Calculated properties

Formula	Symmetry	Case	Functional	Result
SnCa4GeTe6	C2/m	-	HSE06 hybrid DFT	calculated bandgap energy 1.5 eV
NiRh2Ti	P4/mmm	Pd(Ni), substitution level 1/8	GGA-PBEsol	ΔE_sub 0.0 eV